First-principles data

AlTi2W(110) surface [P4/mmm] (6.8 Å thick film) was studied in DFT-PBEsol, where its density of states within about 0.2 eV of the Fermi level equals 1.234 states/eV per atom.

A nanosheet of Br6Mn2Pb [C2/m] (2 monolayers) was studied in HISS, where its electron affinity equals 3.4 eV.

A neutral Pd vacancy (site 3 of 3) in Ga3La2Pd4Si [C222] (30-atom supercell) was studied in r²SCAN+rVV10, where its density of states within about 0.4 eV of the Fermi level equals 0.585 states/eV per atom.

A neutral Rb interstitial in RbGeSbBr6 [P312] (27-atom cell) was studied in r²SCAN+D3(BJ)-ATM (remark: doubtful: the cell's symmetry or starting geometry may have kept it from a lower structure), where its largest spin moment on one atom equals 0.450 μB.

AgC2Li(11-20) surface [P-6m2] (5.6 Å thick film) was studied in DFT-PBEsol, where its surface energy equals 0.3 J/m2.

Within DFT-r2SCAN, a neutral Y-on-Mn antisite in Y3Mn2Ge7 [P2/m] (24-atom cell) is found to have a density of states within about 0.4 eV of the Fermi level of 0.421 states/eV per atom, a spin polarisation near the Fermi level of -11.52 %, a net spin moment of the cell of 6.462 μB and a largest spin moment on one atom of 3.187 μB.

Within DFT-r2SCAN, HfN2Zn(11-20) surface [R-3m] (8.3 Å thick film) is found to have an ionization energy of 4.3 eV.

Within DFT-r2SCAN, S5Sc5Se(100) surface [C2/m] (5.5 Å thick film) is found to have a work function of 3.4 eV.

Within DFT-PBEsol, a W-for-Ti substitution in AlCTi2 MAX phase [P63/mmc] (1 of 16 replaced) is found to have a density of states within about 0.4 eV of the Fermi level of 0.395 states/eV per atom.

A Zn-for-Tl substitution in TeTl [C2/c] (1 of 16 replaced) was studied in DFT-r2SCAN, where its substitution energy equals 0.0 eV.

Within DFT-PBEsol, CuGe2Hf(100) surface [P4/nmm] (3.8 Å thick film) is found to have a surface energy of 1.6 J/m2.

Hf4TiW [Amm2] was studied in PET-MAD-S 1.6 (machine-learned potential), where its shear modulus (Hill average) equals 47.29 GPa, its Young's modulus (Hill average) equals 123.2 GPa, its highest zone-centre vibration of the computed cell equals 182.6 cm⁻¹, its energy of mixing from Ti5W and Hf5W in the Cmmm structure equals 28.09 meV/atom, its Poisson's ratio (Hill average) equals 0.303 and its longitudinal speed of sound in a polycrystal equals 3.608 km/s.

Within DFT (LDA), neutral Sb on the Ti site in Sb2TiV5 [P-4m2] (32-atom cell, μ_i = μ_i(pure element)) (remark: doubtful: it includes the strain energy of another functional's geometry) is found to have a formation energy of 2.4 eV.

ordered Mg0.5Cd0.5Se0.5Te0.5 [R3m] was studied in HISS+SOC, where its mean electron effective mass equals 0.17 m_e.

Neutral Rh on the Mg site in IrMgRhTi [F-43m] (32-atom cell, μ_i = μ_i(pure element)) was studied in DFT-r2SCAN, where its formation energy equals 2.3 eV.

A W-for-Si substitution in fluorite-type CoSi2 (1 of 16 replaced) was studied in DFT-HSE06, where its substitution energy equals 1.2 eV.